First-principles data

r2SCAN meta-GGA run on rhombohedral Rb3KLi2Fe2F12 in R3m finished: magnetic moment = 0.00 μB per atom
r2SCAN+U with independent particles and r2SCAN+U's gap, at long wavelengths run on monoclinic KCuFe(PO4)2 in P21/c finished: long-wave birefringence by independent particles = 0.134, long-wave refractive index by independent particles = 1.88
r2SCAN meta-GGA run on monoclinic Ta2W3Si10 in C2/m finished: volume = 13.8 Å³ per atom
r2SCAN meta-GGA run on cubic Ag4CdSn in F-43m finished: magnetic moment = 0.00 μB per atom
HSE06+D3 run on monoclinic W15Te6Se10S14 in Cm finished: volume = 18.9 Å³ per atom
HSE06 hybrid DFT run on tetragonal Mg6SeS5 in P-4m2 finished: volume = 28.6 Å³ per atom
r2SCAN+rVV10, without spin-orbit coupling, over all directions run on tetragonal Ba3Sn2O5S2 in P4/mmm finished: electron effective mass = 0.25 electron masses
r2SCAN meta-GGA run on (01-11) trigonal SrCaIn4As4 surface in P-3m1 (remark: may be polar) finished: surface energy = 0.74 J/m²
r2SCAN+U run on tetragonal NaCu2VO4 in I-42m finished: shear modulus = 24 GPa, Young's modulus = 65 GPa
r2SCAN+rVV10 run on rhombohedral Zr2Co2SnTe in R3m finished: bulk modulus = 143 GPa
r2SCAN meta-GGA run on orthorhombic Al3Te5 in Pnnm finished: formation energy = -0.49 eV per atom
r2SCAN meta-GGA run on Sc2MgO in R-3m finished: magnetic moment = 0.00 μB per atom
r2SCAN+rVV10 with independent particles and HSE06's gap, where absorption reaches 1 per μm run on LiMg6Ga2AlTe9 in C222 (remark: by direct transitions alone, 0.19 eV above the indirect gap) finished: photon energy at which absorption reaches 1 per μm = 1.25 eV
HSE06 hybrid DFT run on Ag8SF6 in R-3 finished: calculated band gap = 1.09 eV
r2SCAN+U run on MgNiO3 in R-3, temperature: 300 finished: lattice thermal conductivity in its best direction at 300 K by the Boltzmann equation in r2SCAN+U = 27.31 W/(m K), mean lattice thermal conductivity with one isotope of each element at 300 K by the Boltzmann equation in r2SCAN+U = 25.14 W/(m K), share of the heat-carrying phonons' scattering that is by four-phonon collisions at 300 K by the Boltzmann equation in r2SCAN+U = 3.5 %, free path beyond which half of the heat is carried at 300 K by the Boltzmann equation in r2SCAN+U = 60.1 nm, lattice thermal conductivity along a at 300 K by the Boltzmann equation in r2SCAN+U = 27.31 W/(m K), lattice thermal conductivity along b at 300 K by the Boltzmann equation in r2SCAN+U = 27.31 W/(m K)
r2SCAN meta-GGA run on cubic TiTc2Te in Fm-3m finished: magnetic moment = 0.00 μB per atom
HSE06 hybrid DFT run on rhombohedral Ba6SrYb2Al6O18 in R-3m finished: calculated least direct gap = 1.87 eV
strained cells' levels (r2SCAN, without spin-orbit coupling) run on Ba2AuBi in Fm-3m, temperature: 300, bands: hse06, carriers: holes, doping: 19 finished: holes' deformation potential = 0.3 eV
r2SCAN meta-GGA run on HfTiC2 in R-3m finished: phonon-limited resistivity at 300 K = 13.8 μΩ cm
r2SCAN+rVV10 run on orthorhombic GeTeSe in I212121 finished: shear modulus = 12 GPa, Young's modulus = 31 GPa
r2SCAN, from the optical spectrum run on trigonal Ta5Se8 in P-3m1 finished: plasma energy of the free electrons = 2.58 eV
r2SCAN meta-GGA run on monoclinic Cs4BiSb3 in P21, temperature: 300 finished: lattice thermal conductivity in its best direction at 300 K by the Boltzmann equation in r2SCAN = 0.33 W/(m K), mean lattice thermal conductivity with one isotope of each element at 300 K by the Boltzmann equation in r2SCAN = 0.23 W/(m K), share of the heat-carrying phonons' scattering that is by four-phonon collisions at 300 K by the Boltzmann equation in r2SCAN = 14.7 %, free path beyond which half of the heat is carried at 300 K by the Boltzmann equation in r2SCAN = 6.5 nm, lattice thermal conductivity along a at 300 K by the Boltzmann equation in r2SCAN = 0.33 W/(m K), lattice thermal conductivity along b at 300 K by the Boltzmann equation in r2SCAN = 0.20 W/(m K)
r2SCAN meta-GGA run on LiBiS2 in Pnma, (101) surface finished: surface energy = 0.30 J/m²
the bands' velocities (r2SCAN, with PBEsol's spin-orbit correction) run on orthorhombic TlPt3O6 in Cmmm, spin-orbit: if heavy finished: plasma energy in r2SCAN, with any correction for spin-orbit coupling = 2.14 eV
r2SCAN meta-GGA run on hexagonal Ti4PdB6 in P-6m2 finished: phonon-limited resistivity at 300 K = 57.8 μΩ cm
G0W0 from r2SCAN, with spin-orbit coupling where it matters, at 300 K run on monoclinic ThHfO4 in P21/c, start: r²SCAN, carriers: holes finished: density-of-states mass of the holes by G0W0 = 7.55 mₑ
rev-vdW-DF2 run on rhombohedral Zr3As2Se2 in R-3m finished: volume = 22.3 Å³ per atom
r2SCAN+U run on T′-phase lanthanum cuprate finished: density = 6.67 g/cm³, energy above competing phases = -19 meV/atom; vs measured: La2CuO4 (Cmce): density 7.03 g/cm³ (single crystal, annealed in N2)
HSE06 hybrid DFT run on rhombohedral Ga2Cr3O12 in R-3 finished: calculated band gap = 3.62 eV
HSE06 hybrid DFT run on Cs2SiO2F2 in Pnma finished: calculated band gap = 5.86 eV
phonons alone in r2SCAN, at 300 K run on rhombohedral Ca2N (dicalcium nitride) in R-3m finished: mean free path of electrons at 300 K in r2SCAN = 34.1 nm
r2SCAN meta-GGA run on orthorhombic CsTi4Ge2Si2Te4 in Cmm2 finished: formation energy = -0.75 eV per atom